{"compound": "gaseous IrFCl2", "system": "name: dichlorofluoroiridium", "method": "CCSD(T)//ωB97X-D3(BJ)", "remark": "not checked against measurements", "vertical ionisation energy (VIE) [eV]": 10.11, "vertical electron affinity EA_v [eV]": 3.06, "electron affinity (adiabatic) [eV]": 3.34, "vertical photodetachment energy of the anion [eV]": 3.52}
{"compound": "gas-phase reaction HfCl4 + HF → HfFCl3 + HCl", "method": "ωB97M(2)//PBE0-D3(BJ)", "heat of reaction at 298 K (ΔH, negative if exothermic) [kJ/mol]": -21.1}
{"compound": "bare Mo(110) slab", "system": "reaction MoCl5 → MoCl5* (between the inhibitors) at a full inhibitor layer of butanal (bound by butanal → C4H7O* + ½ H2; 5.9 per nm²), at a gas pressure of 10 Pa, in a 1.54 nm² simulation cell", "method": "transition-state theory on r²SCAN+rVV10", "remark": "not checked against measurements; each molecule is taken to wait as the bound ion; from a constrained structure, not a true saddle; the adsorbed precursor is ionized, so this holds only at about one per cell; the inhibitors move aside, over an unknown barrier; the product can fall back, so it assumes a further step that takes 1 s; the top may be a constrained point on the way into the layer; with estimated vibrations", "log10(net TOF / s⁻¹) at 250 °C, without competing reactions": 1.5, "log10(net TOF / s⁻¹) at 400 °C, without competing reactions": 1.4, "log10(net TOF / s⁻¹) at 550 °C, without competing reactions": -1.4}
{"compound": "gaseous MnI2", "system": "name: manganese diiodide", "method": "binary-encounter-Bethe (BEB) theory on Hartree-Fock orbitals with an ωB97M-V threshold", "remark": "not checked against measurements; its ionization threshold is unsure; Hartree-Fock's electronic state may differ from DFT's", "10 eV total electron ionisation (EI) cross-section [Å²]": 0.110, "12 eV total electron ionisation (EI) cross-section [Å²]": 1.59, "15 eV total electron ionisation (EI) cross-section [Å²]": 4.47, "20 eV total electron ionisation (EI) cross-section [Å²]": 7.94, "30 eV total electron ionisation (EI) cross-section [Å²]": 11.7, "50 eV total electron ionisation (EI) cross-section [Å²]": 13.7}
{"compound": "the reaction NH2N* → NH2* + N* on Ir(111)", "method": "harmonic transition-state theory on r²SCAN+rVV10//rev-vdW-DF2", "remark": "the same calculation in rev-vdW-DF2 missed its lab check on barriers", "lg(k_fwd/s⁻¹) at 200 °C": 6.8, "lg(k_fwd/s⁻¹) at 300 °C": 7.8, "lg(k_fwd/s⁻¹) at 400 °C": 8.6, "log10(k_rev/s⁻¹) at 300 °C, per site at unit coverages": -2.5}
{"compound": "amorphous In-Zn oxide (In:Zn = 1:3)", "system": "Zn atom (neighbours O at 1.94, 1.96 and 2.10 Å; H at 1.57 Å; nearest metal Zn at 2.82 Å; 1.57 Å from the defect) at an O vacancy holding one H (charge -1; as H on metal; the missing O was bonded to 1 In and 3 Zn; nearest metals In at 1.4 Å, Zn at 1.8 Å, Zn at 2.1 Å, Zn at 2.7 Å and Zn at 3.3 Å)", "method": "HSE06 ΔSCF on r²SCAN geometries", "remark": "not checked against measurements; a learned potential made the glass; it may ionize in a larger cell; metals trap two of the electrons, and in HSE06 such forms are almost never as stable as charge +1; without the cell's charged background, about 0.2 eV higher per unit of positive charge", "ΔBE(Zn 2p) relative to the Zn mean in the defect-free film [eV]": -0.09}
{"compound": "pristine TiN (100) facet", "system": "surface Ti atom (bonded to 5 N, and to N of the adsorbate; level with the adsorbate-free surface's top heavy atom; one of 3 alike) beside intact adsorbed Ta(NMe2)5, at a coverage of 0.86/nm²", "method": "RPBE ΔSCF on r²SCAN+rVV10 geometries", "remark": "its lab check passed, but had no case like this", "Ti 2p3/2 chemical shift referenced to the substrate's own Ti 2p3/2 line [eV]": 0.15}
{"compound": "polar o-ZrO2 with 3.12% of the cations replaced by Ba and 1.56% of the O sites left vacant as compensation", "system": "(001)-oriented film at +2% biaxial strain, single Zr31BaO63 special quasirandom structure", "method": "LDA", "remark": "not checked against measurements", "unit-cell parameter a [Å]": 5.337, "lattice constant b [Å]": 5.117, "c [Å]": 4.991}
{"compound": "gas-phase reaction SiH3(iBu) → SiH2 + isobutane", "method": "CCSD(T)//PBE0-D3(BJ)", "remark": "the same calculation in ωB97M-V missed its lab check", "one-step enthalpic barrier at 298 K [kJ/mol]": 286.9}
{"compound": "zircon (ZrSiO4)", "system": "Li_i defect", "method": "DD-RSH-CAM", "remark": "a lower state may be missing; this method missed its lab check", "ε(1+/0) − E_v [eV]": 6.66, "E_c − ε(1+/0) [eV]": 1.32}
{"compound": "the gas-phase dissociative electron attachment e⁻ + InMe(nPr) → InMe + nPr⁻", "method": "PBE0-D3(BJ)//ωB97X-D3(BJ)", "remark": "not checked against measurements", "0 K thermochemical threshold energy [eV]": 1.10}
{"compound": "low-density a-InGaZnO4 (ρ = 5.53 g/cm³)", "system": "O atom (bonded to 1 In, 1 Ga and 1 Zn; 3.26 Å from the defect) at interstitial H (charge -1; as a hydroxyl; nearest metals Zn at 2.6 Å, In at 2.8 Å, Ga at 2.9 Å, Ga at 2.9 Å and In at 3.1 Å)", "method": "r²SCAN", "remark": "not checked against measurements; a learned potential made the glass; it may ionize in a larger cell; metals trap two of the electrons, and in HSE06 such forms are almost never as stable as charge +1; without the cell's charged background, about 0.2 eV higher per unit of positive charge; with the core hole its sign may differ", "O 1s BE shift (initial state only) vs. mean O BE of the defect-free film [eV]": 0.12, "defect-induced initial-state shift in the O 1s binding energy of the same atom [eV]": 0.04}